Simulation summary

Calculations on H-terminated fcc Ir(111) (ordered 1×1 adlayer, θ = 1 ML) (primitive surface cell) with r2SCAN + Boltzmann transport (remark: this method missed its lab check; the layer's order was imposed; the layer has no moiré or disorder to scatter from) yield a diffuse scattering fraction 1 - p (0 for specular scattering) of 0.452 and a Δρ·d per surface, thick-film limit of 2.65 μΩ cm nm.
Calculations on W(100) (bcc) + 8.1 at./nm² F (random deposition + anneal) (mean of 2 samples, 161 Å² surface cell) with r2SCAN + Boltzmann transport (remark: this method missed its lab check; the bare face reconstructs in this cell) yield a diffuse scattering fraction 1 - p (0 for specular scattering) of 0.684 and a Δρ·d per surface, thick-film limit of 13.31 μΩ cm nm.
With LAK + Boltzmann transport, we obtain for Si-terminated fluorite CoSi2(111) under a graphene monolayer (cut with its top layer 0.77 Å above the next (Co) layer, 147 Å² surface cell) (remark: the same calculation in r2SCAN missed its lab check on pure metals) a diffuse scattering fraction 1 - p (0 for specular scattering) of 0.302 and a Δρ·d per surface, thick-film limit of 5.75 μΩ cm nm.
With r2SCAN + Boltzmann transport, we obtain for face-centered cubic Cu(100) with one adsorbed N atom in each surface cell (102 Å² surface cell) (remark: this method missed its lab check) a diffuse scattering fraction 1 - p (0 for specular scattering) of 0.605, a Δρ·d per surface, thick-film limit of 6.90 μΩ cm nm, a diffuse electron scattering cross section per defect of 61.2 Å² and an increase in ρt over the clean surface, normalized to 1 defect per nm² of 6.98 μΩ cm nm.
Calculations on Mo(211) (bcc) + 8.2 at./nm² H (random deposition + anneal) (mean of 2 samples, 146 Å² surface cell) with r2SCAN + Boltzmann transport (remark: this method missed its lab check) yield a diffuse scattering fraction 1 - p (0 for specular scattering) of 0.618, a Δρ·d per surface, thick-film limit, averaged over current directions of 7.09 μΩ cm nm, a resistivity increase due to surface scattering times film thickness, per surface, for thick films carrying current along [1-1-1] of 5.92 μΩ cm nm and a resistivity increase due to surface scattering times film thickness, per surface, for thick films carrying current along [01-1] of 8.26 μΩ cm nm.
Calculations on clean Si-terminated IrSi(100) surface (MnP-type structure) (cut with its top layer 1.00 Å above the next (Ir) layer, primitive surface cell) with r2SCAN + Boltzmann transport (remark: this method missed its lab check on pure metals) yield a diffuse scattering fraction 1 - p (0 for specular scattering) of 0.270, a Δρ·d per surface, thick-film limit, averaged over current directions of 5.82 μΩ cm nm, a resistivity increase due to surface scattering times film thickness, per surface, for thick films carrying current along [010] of 0.29 μΩ cm nm, a resistivity increase due to surface scattering times film thickness, per surface, for thick films carrying current along [001] of 11.37 μΩ cm nm, a degree of diffuse electron scattering 1 - p without relaxation (0 when purely specular) of 0.092 and a surface-scattering contribution to the resistivity–thickness product per surface, thick-film limit, for fully diffuse scattering (p = 0) of 21.54 μΩ cm nm.
Calculations on hexagonal close-packed Ru(11-20) with one O adsorbate per cell (80 Å² surface cell) with LAK + Boltzmann transport (remark: the same calculation in r2SCAN missed its lab check) yield a diffuse scattering fraction 1 - p (0 for specular scattering) of 0.735, a Δρ·d per surface, thick-film limit, averaged over current directions of 5.64 μΩ cm nm, a resistivity increase due to surface scattering times film thickness, per surface, for thick films carrying current along [0001] of 3.00 μΩ cm nm, a resistivity increase due to surface scattering times film thickness, per surface, for thick films carrying current along [1-100] of 8.29 μΩ cm nm, a diffuse electron scattering cross section per defect of 7.2 Å² and an increase in ρt over the clean surface, normalized to 1 defect per nm² of 0.55 μΩ cm nm.
Calculations on MnP-type NiSi(010) with a thin melt-quenched Al₂O₃ cap (layer of 48 atoms per nm², mean of 2 samples, 114 Å² surface cell) with r2SCAN + Boltzmann transport (remark: this method missed its lab check on pure metals; a learned potential made the layer) yield a diffuse scattering fraction 1 - p (0 for specular scattering) of 0.914, a Δρ·d per surface, thick-film limit, averaged over current directions of 19.82 μΩ cm nm, a resistivity increase due to surface scattering times film thickness, per surface, for thick films carrying current along [100] of 15.65 μΩ cm nm and a resistivity increase due to surface scattering times film thickness, per surface, for thick films carrying current along [001] of 24.00 μΩ cm nm.
With PBEsol + Boltzmann transport, we obtain for hexagonal close-packed ruthenium (10-11) with a thin melt-quenched TiN cap layer (layer of 44 atoms per nm², mean of 2 samples, cut with its top layer 0.34 Å above the next, 105 Å² surface cell) (remark: the same calculation in r2SCAN missed its lab check; a learned potential made the layer; so thin a layer can crystallize, which makes the result depend on the cell) a diffuse scattering fraction 1 - p (0 for specular scattering) of 0.858, a Δρ·d per surface, thick-film limit, averaged over current directions of 7.77 μΩ cm nm, a resistivity increase due to surface scattering times film thickness, per surface, for thick films carrying current along [1-210] of 7.68 μΩ cm nm and a resistivity increase due to surface scattering times film thickness, per surface, for thick films carrying current along [10-1-2] of 7.86 μΩ cm nm.
With r2SCAN + Boltzmann transport, we obtain for CsCl-type RuAl(110) with a thin melt-quenched TiN cap (layer of 44 atoms per nm², mean of 2 samples, 101 Å² surface cell) (remark: this method missed its lab check on pure metals; a learned potential made the layer; so thin a layer can crystallize, which makes the result depend on the cell) a diffuse scattering fraction 1 - p (0 for specular scattering) of 0.586, a Δρ·d per surface, thick-film limit, averaged over current directions of 6.39 μΩ cm nm, a resistivity increase due to surface scattering times film thickness, per surface, for thick films carrying current along [001] of 2.89 μΩ cm nm and a resistivity increase due to surface scattering times film thickness, per surface, for thick films carrying current along [1-10] of 9.89 μΩ cm nm.
With PBEsol + Boltzmann transport, we obtain for fcc Cu(111) under a thin melt-quenched SiOCH layer (layer of 62 atoms per nm², mean of 2 samples, 89 Å² surface cell) (remark: the same calculation in r2SCAN missed its lab check; a learned potential made the layer) a diffuse scattering fraction 1 - p (0 for specular scattering) of 0.965 and a Δρ·d per surface, thick-film limit of 11.15 μΩ cm nm.
With LAK + Boltzmann transport, we obtain for MnP-type NiSi(010) with one Cl adatom per surface cell (114 Å² surface cell) (remark: the same calculation in r2SCAN missed its lab check on pure metals) a diffuse scattering fraction 1 - p (0 for specular scattering) of 0.584, a Δρ·d per surface, thick-film limit, averaged over current directions of 12.70 μΩ cm nm, a resistivity increase due to surface scattering times film thickness, per surface, for thick films carrying current along [100] of 9.19 μΩ cm nm, a resistivity increase due to surface scattering times film thickness, per surface, for thick films carrying current along [001] of 16.21 μΩ cm nm, a diffuse electron scattering cross section per defect of 21.0 Å² and an increase in ρt over the clean surface, normalized to 1 defect per nm² of 4.57 μΩ cm nm.
With r2SCAN + Boltzmann transport, we obtain for face-centered cubic Al(111) with one adsorbed C atom in each surface cell (111 Å² surface cell) (remark: this method missed its lab check) a diffuse scattering fraction 1 - p (0 for specular scattering) of 0.673, a Δρ·d per surface, thick-film limit of 6.37 μΩ cm nm, a diffuse electron scattering cross section per defect of 21.7 Å² and an increase in ρt over the clean surface, normalized to 1 defect per nm² of 2.06 μΩ cm nm.
With PBEsol + Boltzmann transport, we obtain for Si-terminated fluorite NiSi2(111) with a flat, clean surface (cut with its top layer 0.78 Å above the next (Ni) layer, 151 Å² surface cell) (remark: the same calculation in r2SCAN missed its lab check on pure metals) a diffuse scattering fraction 1 - p (0 for specular scattering) of 0.498, a Δρ·d per surface, thick-film limit of 14.10 μΩ cm nm, a degree of diffuse electron scattering 1 - p without relaxation (0 when purely specular) of 0.501 and a surface-scattering contribution to the resistivity–thickness product per surface, thick-film limit, for fully diffuse scattering (p = 0) of 28.32 μΩ cm nm.
Calculations on fcc Rh(111) roughened by a two-layer-high mound of about one monolayer of its own atoms (100 Å² surface cell) with r2SCAN + Boltzmann transport (remark: this method missed its lab check) yield a diffuse scattering fraction 1 - p (0 for specular scattering) of 0.939 and a Δρ·d per surface, thick-film limit of 4.87 μΩ cm nm.
Calculations on CsCl-type ScAl(110) with a flat, clean surface (primitive surface cell) with PBEsol + Boltzmann transport (remark: the same calculation in r2SCAN missed its lab check on pure metals; the bare face reconstructs in a wider cell) yield a diffuse scattering fraction 1 - p (0 for specular scattering) of 0.033, a Δρ·d per surface, thick-film limit, averaged over current directions of 1.24 μΩ cm nm, a resistivity increase due to surface scattering times film thickness, per surface, for thick films carrying current along [001] of 0.11 μΩ cm nm, a resistivity increase due to surface scattering times film thickness, per surface, for thick films carrying current along [1-10] of 2.36 μΩ cm nm, a degree of diffuse electron scattering 1 - p without relaxation (0 when purely specular) of 0.029 and a surface-scattering contribution to the resistivity–thickness product per surface, thick-film limit, for fully diffuse scattering (p = 0) of 37.96 μΩ cm nm.
With LAK + Boltzmann transport, we obtain for Al-terminated CsCl-type NiAl(100) with 7.6 C atoms per nm², deposited at random and annealed (mean of 2 samples, 131 Å² surface cell) (remark: the same calculation in r2SCAN missed its lab check on pure metals) a diffuse scattering fraction 1 - p (0 for specular scattering) of 0.844 and a Δρ·d per surface, thick-film limit of 9.52 μΩ cm nm.
Calculations on Si-terminated CaF2-type CoSi₂(111) with randomly deposited, annealed N at a coverage of 6.8 atoms nm⁻² (mean of 2 samples, cut with its top layer 0.77 Å above the next (Co) layer, 147 Å² surface cell) with PBEsol + Boltzmann transport (remark: the same calculation in r2SCAN missed its lab check on pure metals; some of the deposited atoms didn't stay) yield a diffuse scattering fraction 1 - p (0 for specular scattering) of 0.722 and a Δρ·d per surface, thick-film limit of 13.42 μΩ cm nm.
With r2SCAN + Boltzmann transport, we obtain for Al-terminated θ-CuAl2(100) roughened by 0.5 monolayer of its own atoms on random lattice sites (mean of 2 samples, cut with its top layer 1.09 Å above the next (Al) layer, 115 Å² surface cell) (remark: this method missed its lab check on pure metals; the bare face reconstructs in this cell) a diffuse scattering fraction 1 - p (0 for specular scattering) of 0.766, a Δρ·d per surface, thick-film limit, averaged over current directions of 11.17 μΩ cm nm, a resistivity increase due to surface scattering times film thickness, per surface, for thick films carrying current along [001] of 10.00 μΩ cm nm and a resistivity increase due to surface scattering times film thickness, per surface, for thick films carrying current along [010] of 12.34 μΩ cm nm.
Calculations on Mo(110) (A2, bcc) with a thin melt-quenched TiN cap (layer of 45 atoms per nm², mean of 2 samples, 112 Å² surface cell) with PBEsol + Boltzmann transport (remark: the same calculation in r2SCAN missed its lab check; a learned potential made the layer; so thin a layer can crystallize, which makes the result depend on the cell) yield a diffuse scattering fraction 1 - p (0 for specular scattering) of 0.757, a Δρ·d per surface, thick-film limit, averaged over current directions of 7.76 μΩ cm nm, a resistivity increase due to surface scattering times film thickness, per surface, for thick films carrying current along [001] of 8.74 μΩ cm nm and a resistivity increase due to surface scattering times film thickness, per surface, for thick films carrying current along [1-10] of 6.77 μΩ cm nm.
With PBEsol + Boltzmann transport, we obtain for Si-terminated MnP-type PtSi(100) with a flat, clean surface (cut with its top layer 0.96 Å above the next (Pt) layer, primitive surface cell) (remark: the same calculation in r2SCAN missed its lab check on pure metals) a diffuse scattering fraction 1 - p (0 for specular scattering) of 0.223, a Δρ·d per surface, thick-film limit, averaged over current directions of 6.72 μΩ cm nm, a resistivity increase due to surface scattering times film thickness, per surface, for thick films carrying current along [010] of 11.82 μΩ cm nm, a resistivity increase due to surface scattering times film thickness, per surface, for thick films carrying current along [001] of 1.76 μΩ cm nm, a degree of diffuse electron scattering 1 - p without relaxation (0 when purely specular) of 0.312 and a surface-scattering contribution to the resistivity–thickness product per surface, thick-film limit, for fully diffuse scattering (p = 0) of 30.10 μΩ cm nm.
Calculations on bcc W(100) under a thin melt-quenched TaN layer (layer of 44 atoms per nm², mean of 2 samples, 161 Å² surface cell) with PBEsol + Boltzmann transport (remark: the same calculation in r2SCAN missed its lab check; a learned potential made the layer; the bare face reconstructs in this cell) yield a diffuse scattering fraction 1 - p (0 for specular scattering) of 0.705 and a Δρ·d per surface, thick-film limit of 12.20 μΩ cm nm.
Calculations on L12 Al3Zr(111) with 16.4 O atoms per nm², deposited at random and annealed (mean of 2 samples, 116 Å² surface cell) with PBEsol + Boltzmann transport (remark: the same calculation in r2SCAN missed its lab check on pure metals; a wider cell would probably scatter more) yield a diffuse scattering fraction 1 - p (0 for specular scattering) of 0.637 and a Δρ·d per surface, thick-film limit of 10.98 μΩ cm nm.
Calculations on Al-terminated CsCl-type RuAl(100) roughened by a half-monolayer strip of its own atoms between two straight steps (steps about 14.9 Å apart, 89 Å² surface cell) with PBEsol + Boltzmann transport (remark: the same calculation in r2SCAN missed its lab check on pure metals) yield a diffuse scattering fraction 1 - p (0 for specular scattering) of 0.271, a Δρ·d per surface, thick-film limit, averaged over current directions of 2.29 μΩ cm nm, a thick-film resistivity increase times thickness per surface for current along [010], parallel to the steps of 0.64 μΩ cm nm and a thick-film resistivity increase times thickness per surface for current along [001], perpendicular to the steps of 4.00 μΩ cm nm.
Calculations on P-3m1 Pt2Al3(01-12) under a thin melt-quenched SiO2 layer (layer of 40 atoms per nm², mean of 2 samples, 151 Å² surface cell) with PBEsol + Boltzmann transport (remark: the same calculation in r2SCAN missed its lab check on pure metals; a learned potential made the layer) yield a diffuse scattering fraction 1 - p (0 for specular scattering) of 0.881, a Δρ·d per surface, thick-film limit, averaged over current directions of 25.17 μΩ cm nm, a resistivity increase due to surface scattering times film thickness, per surface, for thick films carrying current along [2-1-10] of 20.71 μΩ cm nm and a resistivity increase due to surface scattering times film thickness, per surface, for thick films carrying current along [01-1-1] of 29.62 μΩ cm nm.
Calculations on MnP-type PdSi with a smooth, uncontaminated (010) surface (137 Å² surface cell) with r2SCAN + Boltzmann transport (remark: this method missed its lab check on pure metals) yield a diffuse scattering fraction 1 - p (0 for specular scattering) of 0.448, a Δρ·d per surface, thick-film limit, averaged over current directions of 10.31 μΩ cm nm, a resistivity increase due to surface scattering times film thickness, per surface, for thick films carrying current along [100] of 8.03 μΩ cm nm, a resistivity increase due to surface scattering times film thickness, per surface, for thick films carrying current along [001] of 12.58 μΩ cm nm, a degree of diffuse electron scattering 1 - p without relaxation (0 when purely specular) of 0.441 and a surface-scattering contribution to the resistivity–thickness product per surface, thick-film limit, for fully diffuse scattering (p = 0) of 22.99 μΩ cm nm.
With PBEsol + Boltzmann transport, we obtain for fcc Cu(100) under a thin melt-quenched Al layer (layer of 26 atoms per nm², mean of 2 samples, 102 Å² surface cell) (remark: the same calculation in r2SCAN missed its lab check; a learned potential made the layer; so thin a layer can crystallize, which makes the result depend on the cell) a diffuse scattering fraction 1 - p (0 for specular scattering) of 0.363 and a Δρ·d per surface, thick-film limit of 4.16 μΩ cm nm.
Calculations on CsCl-type IrAl(110) under a thin melt-quenched SiO2 layer deposited with about 4 extra O atoms per nm² (layer of 41 atoms per nm², mean of 2 samples, 101 Å² surface cell) with PBEsol + Boltzmann transport (remark: the same calculation in r2SCAN missed its lab check on pure metals; a learned potential made the layer; a wider cell would probably scatter more) yield a diffuse scattering fraction 1 - p (0 for specular scattering) of 0.468, a Δρ·d per surface, thick-film limit, averaged over current directions of 19.10 μΩ cm nm, a resistivity increase due to surface scattering times film thickness, per surface, for thick films carrying current along [001] of 14.15 μΩ cm nm and a resistivity increase due to surface scattering times film thickness, per surface, for thick films carrying current along [1-10] of 23.87 μΩ cm nm.
Calculations on I4/mmm Pt2Si(112) with a flat, clean surface (137 Å² surface cell) with r2SCAN + Boltzmann transport (remark: this method missed its lab check on pure metals) yield a diffuse scattering fraction 1 - p (0 for specular scattering) of 0.789, a Δρ·d per surface, thick-film limit, averaged over current directions of 23.66 μΩ cm nm, a resistivity increase due to surface scattering times film thickness, per surface, for thick films carrying current along [11-1] of 19.77 μΩ cm nm, a resistivity increase due to surface scattering times film thickness, per surface, for thick films carrying current along [1-10] of 27.52 μΩ cm nm, a degree of diffuse electron scattering 1 - p without relaxation (0 when purely specular) of 0.790 and a surface-scattering contribution to the resistivity–thickness product per surface, thick-film limit, for fully diffuse scattering (p = 0) of 29.99 μΩ cm nm.
With PBEsol + spin-orbit coupling + Boltzmann transport, we obtain for fcc Ir(100) under a thin melt-quenched Ru layer (layer of 27 atoms per nm², mean of 2 samples, 118 Å² surface cell) (remark: the same calculation in r2SCAN missed its lab check; a learned potential made the layer; so thin a layer can crystallize, which makes the result depend on the cell) a diffuse scattering fraction 1 - p (0 for specular scattering) of 0.440 and a Δρ·d per surface, thick-film limit of 3.39 μΩ cm nm.
With LAK + Boltzmann transport, we obtain for Co-terminated B20 CoSi(111) with a flat, clean surface (cut with its top layer 0.71 Å above the next (Si) layer, primitive surface cell) (remark: the same calculation in r2SCAN missed its lab check on pure metals; leaves out conduction by topological surface states; a lower electronic state was found but not used) a diffuse scattering fraction 1 - p (0 for specular scattering) of 0.431, a Δρ·d per surface, thick-film limit of 109.91 μΩ cm nm, a degree of diffuse electron scattering 1 - p without relaxation (0 when purely specular) of 0.439 and a surface-scattering contribution to the resistivity–thickness product per surface, thick-film limit, for fully diffuse scattering (p = 0) of 254.86 μΩ cm nm.
With PBEsol + Boltzmann transport, we obtain for CsCl-type RhAl(110) with one N adatom per surface cell (100 Å² surface cell) (remark: the same calculation in r2SCAN missed its lab check on pure metals; a wider cell would probably scatter more) a diffuse scattering fraction 1 - p (0 for specular scattering) of 0.290, a Δρ·d per surface, thick-film limit, averaged over current directions of 8.04 μΩ cm nm, a resistivity increase due to surface scattering times film thickness, per surface, for thick films carrying current along [001] of 7.84 μΩ cm nm, a resistivity increase due to surface scattering times film thickness, per surface, for thick films carrying current along [1-10] of 8.19 μΩ cm nm, a diffuse electron scattering cross section per defect of 18.9 Å² and an increase in ρt over the clean surface, normalized to 1 defect per nm² of 5.23 μΩ cm nm.